stillwellite-type LaSiBO<sub>5</sub> (No. 144) / r2SCAN / static dielectric constant: 10.9